{"formula": "C₂H₂ adsorbed on the Ru(0001)(2×2)-O surface with O in hcp hollows at 1/4 ML", "case": "molecular adsorption, coverage 0.99 nm⁻²", "xc": "rev-vdW-DF2", "closest bonding distance of adsorbate C to surface Ru [angstrom]": 2.04}